PdBa2Ge2Si (Pmm2, no. 25), (111) surface plane by RPBE => adsorption energy of CO by RPBE -0.96 eV
IrCr3Cd2S8 (P4332, no. 212), (100) surface plane by RPBE => adsorption energy of CO by RPBE -1.75 eV
IrLa2 (Pnma, no. 62), (101) surface plane, slab: large by RPBE => adsorption energy of CO by RPBE -1.60 eV
ZrCa2O4 (Pbam, no. 55), (111) surface plane by RPBE => adsorption energy of CO by RPBE -0.41 eV, adsorption energy of H2O by RPBE -0.63 eV, adsorption energy of CO less that of H2O by RPBE 0.22 eV
Al3W (C2/m, no. 12), (001) surface plane, slab: large by RPBE => adsorption energy of CO by RPBE -0.72 eV
SnAl2Rh3 (P4/mmm, no. 123), (001) surface plane by RPBE => adsorption energy of CO by RPBE -0.01 eV
AgBi2Te4 (C2/m), (001) surface by RPBE (remark: relaxed again to a volume 10% larger than its try's) => adsorption energy of CO by RPBE -0.02 eV
Pt8Ru (I4/mmm, no. 139), (301) surface plane, slab: large by RPBE => adsorption energy of CO by RPBE -1.96 eV
BeS (Cc, no. 9), (010) surface plane by RPBE => adsorption energy of CO by RPBE -0.51 eV
AlGa2Ni2 (P-3m1, no. 164), slab: large by RPBE (remark: −1.11 eV and −1.21 eV on other faces) => adsorption energy of CO by RPBE -0.38 eV
V9RhCr2Mg6O24 (C2/m, no. 12), (011) surface plane by RPBE => adsorption energy of CO by RPBE -2.43 eV
PtCuO2 (Pmmm, no. 47), (100) surface plane by RPBE => adsorption energy of CO by RPBE -0.42 eV, adsorption energy of COOH by RPBE -0.34 eV, adsorption energy of CO less that of COOH by RPBE -0.08 eV
CuTe (P3m1, no. 156), (0001) surface plane by RPBE => adsorption energy of CO by RPBE -0.13 eV, adsorption energy of COOH by RPBE -0.15 eV, adsorption energy of CO less that of COOH by RPBE 0.01 eV
Ga2CuMg (P4/mmm, no. 123), (102) surface plane by RPBE (remark: relaxed again to a volume 9% larger than its try's) => adsorption energy of CO by RPBE -0.25 eV
Ga2Zn10Ni8MgGe3 (Cm, no. 8) by RPBE (remark: relaxed again to a volume 9% larger than its try's) => adsorption energy of CO by RPBE -1.14 eV
PdAuO2 (Pmmm), (101) surface by RPBE => adsorption energy of CO by RPBE -0.11 eV, adsorption energy of COOH by RPBE -0.56 eV, adsorption energy of CO less that of COOH by RPBE 0.45 eV